Crystal  Space group  Case  Functional  Result
ordered Ga$_{0.75}$In$_{0.25}$As$_{0.25}$Sb$_{0.5}$P$_{0.25}$  #6  -  GGA-PBEsol  Θ$_{D}$ (elastic) 279.1 K
Sc5C  R-3m  -  GGA-PBEsol  unit-cell parameter a 3.256 angstrom; unit cell dimension c 40.50 angstrom; ρ$_{calc}$ 3.171 g/cm3; avg. NN distance r$_{NN}$ 2.728 angstrom
ZnAgAu$_{2}$Sc$_{2}$Mg$_{2}$  #115  -  PET-MAD-S 1.6 (machine-learned potential)  formation energy per atom -0.55 eV atom⁻¹
ordered Mg$_{0.125}$Cd$_{0.875}$S$_{0.125}$Se$_{0.875}$  #156  -1.5% isotropic strain within the (0001) plane  HSE  calculated minimum direct band gap 1.648 eV; ΔE vs. the undeformed cell 3.463 meV/atom; ⟨σ$_{∥}$⟩ (tension positive) -1.324 GPa